Calculated properties

With r2SCAN+rVV10, we obtain for BiZrCa (space group I4/mmm) a formation enthalpy of -0.68 eV/atom.
Calculations on ScCuB4 (space group Pbam) with DFT-r2SCAN yield a formation enthalpy of -0.41 eV/atom.
With r2SCAN+rVV10, we obtain for C$_{18}$H$_{14}$ClP (space group P-1) a formation enthalpy of 0.01 eV/atom.
Calculations on C$_8$H$_{12}$Cl$_2$N$_2$O$_2$ (space group P-1) with r2SCAN+rVV10 yield a formation enthalpy of -0.30 eV/atom.
Calculations on VMg$_2$CaF$_8$ (space group Cmmm) with r2SCAN+U yield a formation enthalpy of -3.69 eV/atom.
With DFT-r2SCAN, we obtain for PtPdNaO$_4$ (space group Imma) a formation enthalpy of -0.89 eV/atom.
With r2SCAN+rVV10, we obtain for C$_{14}$H$_{12}$N$_2$O$_6$ (space group P2$_1$/c) a formation enthalpy of -0.16 eV/atom.
With r2SCAN+U+rVV10, we obtain for WCl$_5$ (tungsten(V) chloride) (space group C2/m) a formation enthalpy of -0.96 eV/atom. In experiments on it, the formation enthalpy is -513 kJ/mol, or -0.8861 eV/atom (298 K).
With DFT-r2SCAN, we obtain for Zr$_5$As$_3$S (space group P6$_3$/mcm) a formation enthalpy of -1.28 eV/atom.
With r2SCAN+rVV10, we obtain for Y$_3$Ca$_5$Se$_8$ (space group R-3m) a formation enthalpy of -2.21 eV/atom.
With r2SCAN+U, we obtain for NiCaK$_2$F$_6$ (space group Fm-3m) a formation enthalpy of -3.19 eV/atom.
With DFT-r2SCAN, we obtain for Ba3H5Cl (space group Cmcm) a formation enthalpy of -1.02 eV/atom.